First-principles data

α-cristobalite SiO2(101) with 4.9 single silanols per nm², reaction O-HfCl3* + N2H4 → O-HfCl2(NHNH2)* + HCl (co-reactant's ligand exchange; following O-H* + HfCl4 → O-HfCl3* + HCl; the grafted Hf is bonded to one O and one OH of the surface), 1.63 nm² cell by rev-vdW-DF2//r2SCAN+rVV10 (remark: r2SCAN+rVV10 missed its lab check on barriers; the saddle may be that of another motion) → activation barrier relative to the adsorbed state 1.46 eV, ETS − E(separated reactants) 0.12 eV, barrier for the back reaction of the adsorbed products 0.01 eV, energetic span of the reaction path, desorption included (largest rise from any state to a later one) 1.76 eV